Computed values

Formula, Symmetry, Case, Theory, Remark, Result
GaMgSc2, "Fm-3m, no. 225", -, DFT (r2SCAN), -, volume per atom 20.2 Å3/atom
Al3Cu2CoZrSc2 (010) surface, "Amm2, no. 38", 11.3 Å film, DFT (r2SCAN), -, density of states within about 0.2 eV of the Fermi energy 0.749 states/eV per atom
Cd4SeSPo2, I-4, -, hybrid DFT (HSE06), -, enthalpy of formation -0.57 eV/atom
Zr2InGa2, P4/mbm, -, DFT (r2SCAN), -, density of states within about 0.4 eV of the Fermi energy 0.441 states/eV per atom
Ga2TeSe, Pnma, "sheet, 1 layer", HSE06+D3, -, average electron effective mass 0.19 m₀
SnPbSSe, "Cm, no. 8", "point defect Te_Se (next to 2 Pb and 3 Sn), 1 in 6", SevenNet-0 (machine-learned potential), doubtful: it includes the strain energy of another functional's geometry, substitution energy E_sub 0.40 eV
Ni2B, "I4/mcm, no. 140", "point defect Sc_Ni, 1 in 16", optB88-vdW, -, density of states within about 0.4 eV of the Fermi energy 0.556 states/eV per atom
Ta3CSe3, -, "neutral C vacancy in a sheet, 28-atom cell", DFT (r2SCAN), -, vacuum work function 4.92 eV